Computed values

crystal & space group & method & result & measured \\
\hline
tetragonal LuCrO$_{4}$ & I4$_{1}$22, No. 98 & r2SCAN with spin–orbit coupling & orbital moment of Cr for c-axis magnetisation -0.012 Bohr magnetons; orbital moment per Cr atom (M ∥ a) -0.017 Bohr magnetons & - \\
tetragonal Mo$_{2}$Ir$_{3}$Zn & P4/mmm, No. 123 & DFT (r2SCAN) & interband contribution to ε$_{2}$ at 3 eV 24; interband contribution to ε$_{2}$ at 5 eV 12 & - \\
monoclinic Sr$_{4}$CmTi$_{5}$O$_{15}$ & C2/m, No. 12 & r2SCAN+U & formation enthalpy -3.44 eV/atom & - \\
rhombohedral PbHgS$_{2}$ & R$\bar{3}$m, No. 166 & hybrid DFT (HSE06) & theoretical smallest direct gap 2.72 eV; theoretical fundamental gap including spin–orbit effects 1.99 eV; theoretical minimum direct band gap with spin-orbit coupling 2.61 eV & - \\
trigonal InSnAsSe & P3m1, No. 156 & r2SCAN+rVV10 & arsenic electric field gradient (V$_{zz}$) -6.21 ×10²¹ V/m²; arsenic electric field gradient (EFG) asymmetry parameter 0.00; magnitude of C$_{Q}$(As) 46.7 MHz; highest-frequency As NQR line 23.3 MHz; selenium electric field gradient (V$_{zz}$) -9.06 ×10²¹ V/m²; selenium electric field gradient (EFG) asymmetry parameter 0.00 & - \\
Ta5Nb2Ni6 & R-3m & DFT (r2SCAN) & 5d orbital population per Ta atom (occupied states) 4.1; normalized first moment of the occupied Ta 5d projected density of states about E$_{F}$ -2.52 eV; 4d orbital population per Nb atom (occupied states) 4.4; normalized first moment of the occupied Nb 4d projected density of states about E$_{F}$ -2.16 eV; 3d orbital population per Ni atom (occupied states) 8.7; normalized first moment of the occupied Ni 3d projected density of states about E$_{F}$ -2.47 eV & - \\
orthorhombic LiTl$_{2}$ZnCl$_{5}$ & Cmc2$_{1}$, No. 36 & r2SCAN+rVV10 & formation energy relative to the convex hull 29 meV/atom; energy of cohesion 3.10 eV/atom; theoretical density 4.80 g/cc; E$_{form}$ (SOC) -1.442 eV/atom & - \\
monoclinic Fe$_{2}$Co & P2$_{1}$/m, No. 11 & DFT (r2SCAN) & ⟨V$_{Bader}$⟩(Fe) 11.4 Å³; ⟨V$_{Bader}$⟩(Co) 11.6 Å³ & - \\
orthorhombic CuRuF$_{7}$ & Imma, No. 74 & DFT (r2SCAN) & CBM effective mass 19.00 m_e & - \\
tetragonal Na$_{3}$Li$_{2}$Br$_{3}$Cl$_{2}$ & I4/mmm, No. 139 & r2SCAN+rVV10 & energy spacing of the two uppermost valence bands 0.00 eV & - \\
Y3Mg4Au4 & Immm & DFT (r2SCAN) & bulk modulus K 73 GPa & - \\
Sr3Pd2Cu2Ge4 & Immm & DFT (r2SCAN) & V/N 21.6 Å^3/atom & - \\
monoclinic C$_{18}$H$_{14}$N$_{2}$O & C2/c, No. 15 & r2SCAN+rVV10 & magnitude of C$_{Q}$(N) 4.24 MHz; highest-frequency N NQR line 3.30 MHz & - \\
tetragonal Ti$_{2}$CrIn & P4/mmm, No. 123 & DFT (r2SCAN) & Ti 3d partial density of states at the Fermi level per eV per Ti atom 0.39; Cr 3d partial density of states at the Fermi level per eV per Cr atom 0.42; In 5s partial density of states at the Fermi level per eV per In atom 0.006; In 5p partial density of states at the Fermi level per eV per In atom 0.11 & - \\
monoclinic Ba$_{2}$SnS$_{4}$ & P2$_{1}$/m, No. 11 & r2SCAN+rVV10 & formation energy relative to the convex hull 8 meV/atom; energy of cohesion 4.59 eV/atom; theoretical density 4.22 g/cc; E$_{form}$ (SOC) -1.698 eV/atom & Ba2SnS4 (α, monoclinic, P21/c): density = 4.09 g/cm³ (directly measured density) \\
monoclinic Zn$_{2}$NpO$_{2}$(PO$_{4}$)$_{2}$ & C2/m, No. 12 & r2SCAN+U & Np local moment 0.86 Bohr magnetons & - \\
tetragonal CoIr$_{2}$Ga$_{3}$ & P4/mmm, No. 123 & DFT (r2SCAN) & interband contribution to ε$_{2}$ at 0.5 eV 35; interband contribution to ε$_{2}$ at 0.75 eV 21; interband contribution to ε$_{2}$ at 1 eV 21; interband contribution to ε$_{2}$ at 1.25 eV 30; interband contribution to ε$_{2}$ at 1.5 eV 27; interband contribution to ε$_{2}$ at 2 eV 18 & - \\
tetragonal Dy$_{2}$Pd$_{2}$Pb & P4/mbm, No. 127 & DFT (r2SCAN) & wavelength of the reflectance dip 540 nm; reflectivity at the bottom of the spectral dip 49 % & - \\
Mg2PdGa2 & C2/m & DFT (r2SCAN) & wavelength of the reflectance dip 470 nm; reflectivity at the bottom of the spectral dip 57 % & - \\
tetragonal Y$_{5}$RuIr$_{4}$ & P4/mmm, No. 123 & DFT (r2SCAN) & formation enthalpy -0.76 eV/atom & - \\
orthorhombic La$_{2}$Ni$_{3}$Si & Fmmm, No. 69 & DFT (r2SCAN) & real part of the dielectric constant at a wavelength of 633 nm -9.3; imaginary part of the dielectric constant at a wavelength of 633 nm 20 & - \\
tetragonal ScRh$_{2}$Si & I4/mmm, No. 139 & DFT (r2SCAN) & interband contribution to ε$_{2}$ at 3 eV 13; interband contribution to ε$_{2}$ at 5 eV 14 & - \\
monoclinic MgCo$_{3}$P$_{8}$O$_{24}$ & C2, No. 5 & r2SCAN+U & 11 component of the elastic stiffness tensor in Voigt notation 94.0 GPa; 12 component of the elastic stiffness tensor in Voigt notation 39.5 GPa; 13 component of the elastic stiffness tensor in Voigt notation 42.6 GPa; 22 component of the elastic stiffness tensor in Voigt notation 144 GPa; 23 component of the elastic stiffness tensor in Voigt notation 65.3 GPa; 33 component of the elastic stiffness tensor in Voigt notation 113 GPa & - \\
BaGe4O9 & P321 & DFT (r2SCAN) & bulk modulus K 99 GPa & - \\
tetragonal TiRh$_{3}$Al$_{2}$ & P4/mmm, No. 123 & DFT (r2SCAN) & reflectivity for light of wavelength 450 nm 42 %; reflectivity for light of wavelength 550 nm 40 %; reflectivity for light of wavelength 633 nm 44 %; reflectivity for light of wavelength 650 nm 45 % & - \\
triclinic C$_{4}$H$_{5}$N$_{3}$O$_{5}$ & P$\bar{1}$, No. 2 & r2SCAN+rVV10 & hole effective mass at 11 degrees from the direction perpendicular to the ab plane 1.9 m_e; hole effective mass along a direction 10° from [110] 7.9 m_e & - \\
AgMnRhCl6 & P-31c & r2SCAN+U & Weiss temperature θ$_{W}$ -2.7 K & - \\
tetragonal KLi$_{2}$AsSe$_{4}$ & I$\bar{4}$2m, No. 121 & DFT (r2SCAN) & r2SCAN gap without SOC 1.19 eV & - \\
cubic Ba$_{2}$GaIrO$_{6}$ & Fm$\bar{3}$m, No. 225 & DFT (r2SCAN) & Ir–O nearest-neighbor distance 1.99 Å; Ga–O nearest-neighbor distance 2.01 Å; Ba–O nearest-neighbor distance 2.83 Å & - \\
cubic ScRhIrGa & F$\bar{4}$3m, No. 216 & DFT (r2SCAN) & interband contribution to ε$_{2}$ at 0.5 eV 44; interband contribution to ε$_{2}$ at 0.75 eV 46; interband contribution to ε$_{2}$ at 1 eV 44; interband contribution to ε$_{2}$ at 1.25 eV 36; interband contribution to ε$_{2}$ at 1.5 eV 32; interband contribution to ε$_{2}$ at 2 eV 18 & - \\
tetragonal CaHfPd$_{2}$ & P4/mmm, No. 123 & DFT (r2SCAN) & resistivity–mean free path product along the worst axis 13.9 ×10⁻¹⁶ Ω m² & - \\
L10 CrPt & P4/mmm & r2SCAN with spin–orbit coupling & orbital moment of Cr for c-axis magnetisation 0.019 Bohr magnetons; orbital moment per Cr atom (M ∥ a) 0.049 Bohr magnetons & - \\